ωB97M-V/SMD//B3LYP-D4 with no outer waters run on aqueous conversion of [Ru(C4H4O5)(H2O)4]⁺ (octahedral, doublet, ligand bound by 1 alcohol O and 1 carboxyl O, protonated at carboxyl O) to [Ru(C4H4O5)(H2O)3]⁺ (octahedral, doublet, ligand bound by 1 alcohol O and 2 carboxyl O, protonated at carboxyl O), balanced by liquid water; ligand, in any protonation state: L-malate (remark: not checked against measurements) finished: standard Gibbs free energy change at 25 °C = -0.2 kJ mol⁻¹
r²SCAN-D4/SMD//B3LYP-D4 with no outer waters run on the aqueous conversion of [Cu(CN)(H2O)4]⁺ (square pyramidal, doublet, ligand bound by 1 C) to [Cu(CN)(H2O)3]⁺ (square planar, doublet, ligand bound by 1 C), balanced by liquid water; ligand, in any protonation state: cyanide (remark: not checked against measurements) finished: standard Gibbs free energy change at 25 °C = 17.5 kJ mol⁻¹
ωB97M-V/SMD//B3LYP-D4 with 12 explicit outer waters and a learned potential's vibrations run on aqueous conversion of [La(HO2)(OH)(H2O)6]⁺ (capped square antiprismatic, singlet, ligand bound by 1 O and 1 OH, protonated at coordinated O) to [La(HO2)(OH)(H2O)5]⁺ (dodecahedral, singlet, ligand bound by 1 O and 1 OH, protonated at coordinated O), balanced by liquid water; ligand, in any protonation state: peroxide (remark: not checked against measurements; unsure by about 10 kJ/mol) finished: standard Gibbs free energy change at 25 °C = 16.0 kJ mol⁻¹
r²SCAN-D4/SMD//B3LYP-D4 with no outer waters run on aqueous conversion of [Ca(C2H4O7P2)(H2O)4]²⁻ (distorted pentagonal bipyramidal, singlet, ligand bound by 3 phosphoryl O, protonated at alcohol O) to [Ca(C2H4O7P2)(H2O)5]²⁻ (pentagonal bipyramidal, singlet, ligand bound by 2 phosphoryl O, protonated at alcohol O), balanced by liquid water; ligand, in any protonation state: 1-hydroxyethane-1,1-diphosphonate (remark: not checked against measurements) finished: standard Gibbs free energy change at 25 °C = 0.2 kJ mol⁻¹
r²SCAN-D4/SMD//B3LYP-D4 with no outer waters run on aqueous conversion of [Zr(C2H4NO2)2(OH)2(H2O)] (capped octahedral, singlet, ligand bound by 2 amine N and 2 carboxyl O) to [Zr(C2H4NO2)(C2H5NO2)(OH)3(H2O)] (octahedral, singlet, ligand bound by 2 carboxyl O, protonated at amine N), balanced by liquid water; ligand, in any protonation state: glycinate (remark: not checked against measurements) finished: standard Gibbs free energy change at 25 °C = -1.7 kJ mol⁻¹
ωB97M-V/SMD//B3LYP-D4 with no outer waters run on aqueous conversion of [Fe(C6H4O2)2(H2O)2]⁻ (distorted octahedral, sextet, ligand bound by 4 phenolic O) to [Fe(C6H4O2)2(H2O)]⁻ (trigonal bipyramidal, sextet, ligand bound by 4 phenolic O), balanced by liquid water; ligand, in any protonation state: catecholate (remark: not checked against measurements) finished: standard Gibbs free energy change at 25 °C = 8.0 kJ mol⁻¹
ωB97M-V/SMD//B3LYP-D4 with no outer waters run on aqueous conversion of [NiF2(OH)(H2O)3]⁻ (distorted octahedral, triplet) to [NiF2(OH)(H2O)]⁻ (tetrahedral, triplet), liquid water as the balancing species (remark: not checked against measurements) finished: standard Gibbs free energy change at 25 °C = 10.3 kJ mol⁻¹
r²SCAN-D4/SMD//B3LYP-D4 with no outer waters run on the aqueous conversion of [YF(H2O)7]²⁺ (dodecahedral, singlet) to [YF(H2O)6]²⁺ (pentagonal bipyramidal, singlet), balanced by liquid water (remark: not checked against measurements) finished: standard Gibbs free energy change at 25 °C = 16.9 kJ mol⁻¹
ωB97M-V/SMD//B3LYP-D4 with no outer waters run on the aqueous conversion of [Co(NH3)(OH)(H2O)4]⁺ (octahedral, quartet) to [Co(NH3)(OH)(H2O)2]⁺ (tetrahedral, quartet), balanced by liquid water (remark: not checked against measurements; a structure keeps a stray imaginary mode) finished: standard Gibbs free energy change at 25 °C = 5.0 kJ mol⁻¹
PBE0-D3(BJ)/SMD//B3LYP-D4 with no outer waters run on aqueous conversion of [In(C4H13N3)(H2O)3]³⁺ (distorted octahedral, singlet, ligand bound by 3 amine N) to [In(C4H13N3)(H2O)4]³⁺ (capped trigonal prismatic, singlet, ligand bound by 3 amine N), balanced by liquid water; ligand, in any protonation state: diethylenetriamine (remark: not checked against measurements) finished: standard Gibbs free energy change at 25 °C = 19.8 kJ mol⁻¹
ωB97M-V/SMD//B3LYP-D4 with 12 explicit outer waters and a learned potential's vibrations run on aqueous conversion of [Fe(C2HO4)(H2O)5]²⁺ (octahedral, sextet, ligand bound by 1 carboxyl O, protonated at carboxyl O) to [Fe(C2HO4)(H2O)4]²⁺ (octahedral, sextet, ligand bound by 2 carboxyl O, protonated at carboxyl O), balanced by liquid water; ligand, in any protonation state: oxalate (remark: not checked against measurements; unsure by about 10 kJ/mol) finished: standard Gibbs free energy change at 25 °C = 7.0 kJ mol⁻¹
ωB97M-V/SMD//B3LYP-D4 with 12 explicit outer waters and a learned potential's vibrations run on aqueous conversion of [Ru(N2H4)(H2O)5]³⁺ (octahedral, doublet, ligand bound by 1 amine N) to [Ru(N2H5)(OH)(H2O)4]³⁺ (octahedral, doublet, ligand bound by 1 amine N, protonated at amine N), balanced by liquid water; ligand, in any protonation state: hydrazine (remark: not checked against measurements; unsure by about 10 kJ/mol) finished: standard Gibbs free energy change at 25 °C = 10.0 kJ mol⁻¹
ωB97M-V/SMD//B3LYP-D4 with 12 explicit outer waters and a learned potential's vibrations run on aqueous conversion of [Bi(HO2)(OH)(H2O)3]⁺ (square pyramidal, singlet, ligand bound by 1 O, protonated at O) to [Bi(HO2)(OH)(H2O)2]⁺ (seesaw, singlet, ligand bound by 1 O, protonated at O), balanced by liquid water; ligand, in any protonation state: peroxide (remark: not checked against measurements; unsure by about 10 kJ/mol) finished: standard Gibbs free energy change at 25 °C = 5.0 kJ mol⁻¹
PBE0-D3(BJ)/SMD//B3LYP-D4 with no outer waters run on aqueous conversion of [Sr(C2O4)(H2O)6] (square antiprismatic, singlet, ligand bound by 2 carboxyl O) to [Sr(C2O4)(H2O)6] (capped octahedral, singlet, ligand bound by 1 carboxyl O), ligand, in any protonation state: oxalate (remark: not checked against measurements) finished: standard Gibbs free energy change at 25 °C = 5.5 kJ mol⁻¹
ωB97M-V/SMD//B3LYP-D4 with 12 explicit outer waters and a learned potential's vibrations run on aqueous conversion of [Bi(CH3N5)(OH)(H2O)4]²⁺ (pentagonal pyramidal, singlet, ligand bound by 1 ring N, protonated at ring N) to [Bi(CH3N5)(OH)(H2O)3]²⁺ (square pyramidal, singlet, ligand bound by 1 ring N, protonated at ring N), balanced by liquid water; ligand, in any protonation state: 5-aminotetrazolate (remark: not checked against measurements; unsure by about 10 kJ/mol) finished: standard Gibbs free energy change at 25 °C = 25.0 kJ mol⁻¹
PBE0-D3(BJ)/SMD//B3LYP-D4 with no outer waters run on aqueous conversion of [Ni(NO3)3(H2O)3]⁻ (octahedral, triplet, ligand bound by 3 O) to [Ni(NO3)3(H2O)2]⁻ (octahedral, triplet, ligand bound by 4 O), balanced by liquid water; ligand, in any protonation state: nitrate (remark: not checked against measurements) finished: standard Gibbs free energy change at 25 °C = 2.4 kJ mol⁻¹